DFT results

Calculations on the P_Ni substitutional defect at the (101) twin boundary in MnP-type NiSi (solute coverage of one atom per 1.01 nm²) with RPBE (remark: not checked against measurements; the fracture surfaces are metastable) yield a Rice-Wang change in the work of separation per solute atom (negative if embrittling) (solute at its most stable site on either fracture surface) of -1.49 eV.
Calculations on tin atom replacing ruthenium at the Σ3 [1-10](112) symmetric tilt grain boundary in RuAl of CsCl type (solute coverage of one atom per 0.87 nm²) with DFT-r2SCAN (remark: not checked against measurements; the host has moments that may be an artifact) yield a Rice-Wang change in the work of separation per solute atom (negative if embrittling) (solute at its most stable site on either fracture surface) of -2.70 eV, a change in the work of separation per area (solute at its most stable site on either fracture surface) of -0.50 J/m² and a free-surface segregation energy from a substitutional site in bulk RuAl (negative if bound) (solute at its most stable site on either fracture surface) of -3.30 eV.
With DFT-PBEsol, we obtain for Si-site Cl at the symmetric tilt grain boundary with (114) boundary plane and [1-10] tilt axis in C11b WSi2 (solute coverage of one atom per 0.82 nm²) (remark: not checked against measurements) a Rice-Wang change in the work of separation per solute atom (negative if embrittling) (solute at its most stable site on either fracture surface) of -3.54 eV.
With DFT-PBEsol, we obtain for Si at the coincidence interface of Ru(0001) with N-terminated wurtzite AlN(000-1) (one solute atom per 0.76 nm², matched at 4:3 surface cells, rotated by 30°, AlN strained by 0.5% and 0.5%) (remark: the same calculation in r2SCAN missed its lab check; an idealized interface, with no sites tried inside the AlN) a Rice-Wang change in the work of separation per solute atom (negative if embrittling) (solute on the Ru fracture surface) of -0.44 eV.
Calculations on manganese on Ru sites in the RuAl(110) / N-terminated TiN(111) coincidence interface (area per solute 1.64 nm², supercell with 13:21 surface cells, rotation angle 11.3°, in-plane strains in TiN of 1.7% and -1.2%) with DFT-r2SCAN (remark: this method missed its lab check; an idealized interface, with no sites tried inside the TiN; the host has moments that may be an artifact) yield a Rice-Wang change in the work of separation per solute atom (negative if embrittling) (solute on the RuAl fracture surface) of 0.23 eV and a change in the work of separation per area (solute on the RuAl fracture surface) of 0.02 J/m².
Calculations on Ti at the Cu(111)/TaN(0001) coincidence interface with N-terminated WC-type TaN (area per solute 0.66 nm², supercell with 4:3 surface cells, rotation angle 30°, in-plane strains in TaN of -0.6% and -0.6%) with DFT-r2SCAN (remark: this method missed its lab check; an idealized interface, with no sites tried inside the TaN; the two sides sheared, so it depends on the coverage; the fracture surfaces are metastable) yield a Rice-Wang change in the work of separation per solute atom (negative if embrittling) (solute on the TaN fracture surface) of -1.07 eV and a change in the work of separation per area (solute on the TaN fracture surface) of -0.26 J/m².
Calculations on Ru at the Σ13 (510)[001] symmetric tilt grain boundary in fcc Cu (one solute atom per 0.98 nm²) with DFT-PBEsol (remark: only its sign in r2SCAN was checked against measurements) yield a Rice-Wang change in the work of separation per solute atom (negative if embrittling) (solute at its most stable site on either fracture surface) of 0.15 eV.
With RPBE, we obtain for S-for-Al substitution at the CSL interface of RuAl(110) and 3C-SiC(111) (Si-terminated) (area per solute 1.64 nm², supercell with 13:20 surface cells, rotation angle 16.1°, in-plane strains in SiC of 0.8% and -1.3%) (remark: the same calculation in r2SCAN missed its lab check; an idealized interface, with no sites tried inside the SiC; includes a transfer of charge that parted faces wouldn't have) a Rice-Wang change in the work of separation per solute atom (negative if embrittling) (solute on the SiC fracture surface) of 0.08 eV.